compound  symmetry  functional  result  observed
Fe3ZnN  R-3m  r2SCAN meta-GGA  calculated density 7.38 g/cc; E_coh 4.11 eV per atom; total density of states (TDOS) at E_F 0.589 per eV per atom  -
Li3Cu3O4  Cmmm  r²SCAN linear response  magnon bandwidth from linear-response theory 455 meV; Curie-Weiss temperature from linear response -288 K; magnon velocity from linear response 158.2 km/s  -
Ga8O11  C2/m  r2SCAN meta-GGA  formation energy from the elements -1.98 eV per atom  -
OsInGa2  P42/mnm  HSE06 hybrid DFT  theoretical direct band gap 0.85 eV  -
Mn2Ge  Fm-3m  r2SCAN meta-GGA  mean atomic volume 17.7 A^3/atom  -
AgUVO6  P21/c  r²SCAN+U  net spin moment 0.00 μ_B/atom  -
SrBi2O6  P-31m  DD-r²SCANH with spin-orbit coupling  theoretical energy gap 3.76 eV  band gap 1.93 eV (PbSb2O6 type)
iron(III) niobate (FeNbO4)  P-421m  r²SCAN+U  largest local moment 3.99 μ_B; saturation magnetic polarisation J_s 0.00 T; energy gain of the FM state over the most stable alternative spin configuration -90 meV per magnetic atom  -
Mg(OH)2·H2O  C2  vdW-DF-cx  formation energy from the elements -1.45 eV per atom  -
BiHf2TaO8  P1  HSE06 hybrid DFT  theoretical direct band gap 4.20 eV  -
manganese telluride (MnTe)  P21/m  r²SCAN+rVV10  largest local moment 4.27 μ_B; saturation magnetic polarisation J_s 0.00 T; energy gain of the FM state over the most stable alternative spin configuration -283 meV per magnetic atom  MnTe (NiAs type, P63/mmc): ordered moment 5 μB (for Mn)
Sr2CoO4  Ama2  r²SCAN+U  net spin moment 0.00 μ_B/atom  -